DFT results

| formula | symmetry | method | lattice vibrational free energy at 50 K [meV/atom] | lattice vibrational free energy at 100 K [meV/atom] | lattice vibrational free energy at 200 K [meV/atom] | lattice vibrational free energy at 298 K [meV/atom] | lattice vibrational free energy at 600 K [meV/atom] | lattice vibrational free energy at 1000 K [meV/atom] |
|---|---|---|---|---|---|---|---|---|
| bixbyite-type Tb2O3 | - | r2SCAN | 56 | 54 | 43 | 24 | -73 | -258 |
| PbZrO4 | I41md, tetragonal | r2SCAN | 59 | 57 | 46 | 28 | -67 | -249 |
| half-Heusler GdPtSb | - | r2SCAN | 20 | 14 | -13 | -51 | -212 | -486 |
| EuAl2Se4 | Cccm, orthorhombic | r2SCAN+rVV10 | 33 | 28 | 7 | -24 | -162 | -404 |
| BaMg5Si3 | Cmcm, orthorhombic | r2SCAN | 37 | 34 | 18 | -8 | -129 | -349 |
| C4H6FN3Zn | I-42d, tetragonal | r2SCAN+rVV10 | 197 | 195 | 190 | 180 | 128 | 22 |
| Ba3Sr2CaTe6 | C2/m, monoclinic | r2SCAN+rVV10 | 16 | 8 | -23 | -66 | -242 | -536 |
| Mg2Rh3O8 | C2/m, monoclinic | r2SCAN | 71 | 70 | 63 | 49 | -28 | -185 |
| Rb3ZnBr5 | Pnma | r2SCAN+rVV10 | 14 | 4 | -32 | -79 | -269 | -581 |
| RbZrS2F | P21/m, monoclinic | r2SCAN+rVV10 | 36 | 32 | 13 | -16 | -147 | -379 |
| YBiMg2O6 | R3, rhombohedral | r2SCAN | 65 | 64 | 56 | 41 | -42 | -209 |
| Nd2(SO4)3 | C2/c | r2SCAN | 92 | 90 | 80 | 63 | -18 | -177 |
| half-Heusler LuPtSb | F-43m | r2SCAN | 21 | 16 | -9 | -46 | -203 | -471 |
| Ba2RhNbO6 | Fm-3m, cubic | r2SCAN | 59 | 58 | 47 | 29 | -64 | -245 |
| AgGaCr4Se8 | F-43m, cubic | r2SCAN | 32 | 28 | 10 | -19 | -151 | -386 |
| TlF | Pbcm, orthorhombic | r2SCAN+rVV10 | 20 | 12 | -18 | -60 | -231 | -518 |